Computed values

## Rb4SnGeSe6 in P1
r2SCAN+rVV10 results
electron effective mass mn* (density of states): 1.7 m_e
effective conduction band density of states (300 K): 5.7e+19 cm^-3
energy distance from the lowest conduction band to the next: 0.31 eV
hole effective mass: 3.2 m_e
hole DOS effective mass: 6.3 m_e
hole effective density of states (Nv) at 300 K: 3.9e+20 cm^-3

## Ti6Na2O13 in C2/m, No. 12
r²SCAN results
electron effective mass mn* (density of states): 14 m_e
effective conduction band density of states (300 K): 1.4e+21 cm^-3
energy distance from the lowest conduction band to the next: 0.00 eV
hole effective mass: 11 m_e
hole DOS effective mass: 16 m_e
hole effective density of states (Nv) at 300 K: 1.7e+21 cm^-3

## C16H9MnO6 in P-1
r2SCAN+rVV10 results
electron effective mass mn* (density of states): 6.3 m_e
effective conduction band density of states (300 K): 4e+20 cm^-3
energy distance from the lowest conduction band to the next: 0.00 eV
hole DOS effective mass: 19 m_e
hole effective density of states (Nv) at 300 K: 2e+21 cm^-3
energy separation between the two highest valence bands: 0.00 eV

## NpHgSrI6 in P312, No. 149
r2SCAN+rVV10 results
electron effective mass mn* (density of states): 13 m_e
effective conduction band density of states (300 K): 1.2e+21 cm^-3
energy offset of the next same-spin conduction band: 0.00 eV
hole effective mass: 1.7 m_e
hole DOS effective mass: 1.8 m_e
hole effective density of states (Nv) at 300 K: 6e+19 cm^-3

## TiLaO3 in R-3c, No. 167
r2SCAN+U results
electron effective mass mn* (density of states): 2.4 m_e
effective conduction band density of states (300 K): 9.3e+19 cm^-3
energy offset of the next same-spin conduction band: 0.00 eV
hole effective mass: 5.9 m_e
hole DOS effective mass: 11 m_e
hole effective density of states (Nv) at 300 K: 9.3e+20 cm^-3

## BeZnTe2 in Pna21, No. 33
r2SCAN+rVV10 results
electron effective mass mn* (density of states): 1.9 m_e
effective conduction band density of states (300 K): 6.7e+19 cm^-3
energy distance from the lowest conduction band to the next: 0.00 eV
hole effective mass: 0.65 m_e
hole DOS effective mass: 0.98 m_e
hole effective density of states (Nv) at 300 K: 2.4e+19 cm^-3

## GaCoMgO4 in P4122, No. 91
r2SCAN+U results
electron effective mass mn* (density of states): 2.5 m_e
effective conduction band density of states (300 K): 9.9e+19 cm^-3
energy distance from the lowest conduction band to the next: 0.00 eV
hole effective mass: 4.7 m_e
hole DOS effective mass: 6.8 m_e
hole effective density of states (Nv) at 300 K: 4.5e+20 cm^-3

## PaPdLiTe3 in P21/m, No. 11
r2SCAN+rVV10 results
electron effective mass mn* (density of states): 11 m_e
effective conduction band density of states (300 K): 9.4e+20 cm^-3
energy distance from the lowest conduction band to the next: 0.00 eV
hole effective mass: 0.54 m_e
hole DOS effective mass: 1.0 m_e
hole effective density of states (Nv) at 300 K: 2.6e+19 cm^-3

## Cr2Te2Se in R-3m
r2SCAN+rVV10 results
electron effective mass mn* (density of states): 3.6 m_e
effective conduction band density of states (300 K): 1.7e+20 cm^-3
energy offset of the next same-spin conduction band: 0.26 eV
hole effective mass: 0.56 m_e
hole DOS effective mass: 1.7 m_e
hole effective density of states (Nv) at 300 K: 5.8e+19 cm^-3

## LuRbTe2 in P63/mmc, No. 194
r2SCAN+rVV10 results
electron effective mass mn* (density of states): 1.3 m_e
effective conduction band density of states (300 K): 3.6e+19 cm^-3
energy distance from the lowest conduction band to the next: 0.17 eV
hole effective mass: 0.58 m_e
hole DOS effective mass: 1.8 m_e
hole effective density of states (Nv) at 300 K: 6.2e+19 cm^-3

## CH3O4PZn in R-3, No. 148
r2SCAN+rVV10 results
electron effective mass mn* (density of states): 1.1 m_e
effective conduction band density of states (300 K): 2.8e+19 cm^-3
energy distance from the lowest conduction band to the next: 0.96 eV
hole effective mass: 6.8 m_e
hole DOS effective mass: 11 m_e
hole effective density of states (Nv) at 300 K: 8.9e+20 cm^-3

## CrMnMg30O32 in P4/mmm, No. 123
r2SCAN+U results
electron effective mass mn* (density of states): 9.8 m_e
effective conduction band density of states (300 K): 7.7e+20 cm^-3
energy offset of the next same-spin conduction band: 0.01 eV
energy distance to the bottom of the conduction band of opposite spin: 0.16 eV
hole effective mass: 35 m_e
hole DOS effective mass: 7.8 m_e

## MgSe2O6F2 in P-3, No. 147
r2SCAN+rVV10 results
electron effective mass mn* (density of states): 0.69 m_e
effective conduction band density of states (300 K): 1.4e+19 cm^-3
energy distance from the lowest conduction band to the next: 1.15 eV
hole effective mass: 8.5 m_e
hole DOS effective mass: 21 m_e
hole effective density of states (Nv) at 300 K: 2.5e+21 cm^-3

## Ba6AmO8 in Fm-3m
r²SCAN results
electron effective mass mn* (density of states): 4.5 m_e
effective conduction band density of states (300 K): 2.4e+20 cm^-3
energy offset of the next same-spin conduction band: 0.06 eV
energy distance to the bottom of the conduction band of opposite spin: 1.03 eV
hole effective mass: 3.6 m_e
hole DOS effective mass: 2.1 m_e

## kilchoanite (Ca3Si2O7)
r²SCAN results
electron effective mass mn* (density of states): 0.52 m_e
effective conduction band density of states (300 K): 9.5e+18 cm^-3
energy distance from the lowest conduction band to the next: 1.04 eV
hole effective mass: 9.7 m_e
hole DOS effective mass: 10 m_e
hole effective density of states (Nv) at 300 K: 8.1e+20 cm^-3

## C6H7NO2S in Pc, No. 7
r2SCAN+rVV10 results
electron effective mass mn* (density of states): 4.7 m_e
effective conduction band density of states (300 K): 2.5e+20 cm^-3
energy distance from the lowest conduction band to the next: 0.02 eV
hole effective mass: 2.5 m_e
hole DOS effective mass: 6.6 m_e
hole effective density of states (Nv) at 300 K: 4.2e+20 cm^-3

## C14H18Cl2N2O2 in P-1, No. 2
r2SCAN+rVV10 results
electron effective mass mn* (density of states): 4.2 m_e
effective conduction band density of states (300 K): 2.1e+20 cm^-3
energy distance from the lowest conduction band to the next: 0.85 eV
hole effective mass: 4.0 m_e
hole DOS effective mass: 4.0 m_e
hole effective density of states (Nv) at 300 K: 2e+20 cm^-3

## La3DyO6 in R-3
r²SCAN results
electron effective mass mn* (density of states): 0.60 m_e
effective conduction band density of states (300 K): 1.2e+19 cm^-3
energy distance from the lowest conduction band to the next: 0.56 eV
hole effective mass: 7.6 m_e
hole DOS effective mass: 16 m_e
hole effective density of states (Nv) at 300 K: 1.5e+21 cm^-3

## OsTlBr6 in C2/c, No. 15
r2SCAN+rVV10 results
electron effective mass mn* (density of states): 3.5 m_e
effective conduction band density of states (300 K): 1.7e+20 cm^-3
energy offset of the next same-spin conduction band: 0.00 eV
hole effective mass: 1.4 m_e
hole DOS effective mass: 1.3 m_e
hole effective density of states (Nv) at 300 K: 3.9e+19 cm^-3

## UGeO4 in I41/a, No. 88
r2SCAN+U results
electron effective mass mn* (density of states): 21 m_e
effective conduction band density of states (300 K): 2.5e+21 cm^-3
energy offset of the next same-spin conduction band: 0.08 eV
hole effective mass: 49 m_e
hole DOS effective mass: 25 m_e
hole effective density of states (Nv) at 300 K: 3e+21 cm^-3

## Fe3Ba2F10 in P21/c, No. 14
r2SCAN+U results
electron effective mass mn* (density of states): 2.8 m_e
effective conduction band density of states (300 K): 1.2e+20 cm^-3
energy offset of the next same-spin conduction band: 0.00 eV
hole effective mass: 41 m_e
hole DOS effective mass: 12 m_e
hole effective density of states (Nv) at 300 K: 1.1e+21 cm^-3

## Ag2BaSe2 in C2/c, No. 15
r2SCAN+rVV10 results
electron effective mass mn* (density of states): 0.30 m_e
effective conduction band density of states (300 K): 4e+18 cm^-3
energy distance from the lowest conduction band to the next: 0.82 eV
hole effective mass: 1.0 m_e
hole DOS effective mass: 2.1 m_e
hole effective density of states (Nv) at 300 K: 7.4e+19 cm^-3

## YLiSeS in R3m, No. 160
r²SCAN results
electron effective mass mn* (density of states): 1.2 m_e
effective conduction band density of states (300 K): 3.5e+19 cm^-3
energy distance from the lowest conduction band to the next: 2.48 eV
hole effective mass: 0.99 m_e
hole DOS effective mass: 2.7 m_e
hole effective density of states (Nv) at 300 K: 1.1e+20 cm^-3

## Mo3WTe4Se4 in P3m1, No. 156
r2SCAN+rVV10 results
electron effective mass mn* (density of states): 1.3 m_e
effective conduction band density of states (300 K): 3.6e+19 cm^-3
energy distance from the lowest conduction band to the next: 0.24 eV
hole effective mass: 1.4 m_e
hole DOS effective mass: 2.2 m_e
hole effective density of states (Nv) at 300 K: 7.9e+19 cm^-3